Simulation summary

When Ta3SiN [#63] is calculated with r2SCAN, the modulus of rigidity is 132 GPa and the elastic modulus (E) is 339 GPa.